Simulation summary

We ran r²SCANh on Bi8InIr7O32 (space group P1) and found that its volume is 12.8 Å³/atom.